Calculated properties

Compound; Symmetry; Functional; Density of states within about 0.4 eV of the Fermi energy [states/eV per atom]
CaPd4Bi2; P4_2/mnm; DFT-HSE06; 0.397